r²SCAN+D3(BJ) gives C$_{2}$CdN$_{2}$Se$_{2}$ (P2$_{1}$/c) (remark: doubtful) a mean electron mass of 0.98 electron masses.
r²SCANh predicts that silver tetrachloroaurate (C2/m) ([001] axis strained by +4.5%, remaining dimensions unchanged) has a calculated band gap of 1.6 eV.
DFT-PBEsol predicts that GdScGa (I4/mmm) has an energy of formation of -0.5 eV per atom.
BLYP predicts that MgZn$_{3}$Se$_{3}$Te (Amm2) has a calculated band gap of 0.9 eV.